Q: What does DFT-PBEsol give for the (131) surface of YNi2Pd4 (Cmmm)?
A: The surface energy is 1.89 J/m².

Task: estimate the r2SCAN+rVV10 result for PtVSbS6 (C2/m).
Answer: formation energy -0.50 eV per atom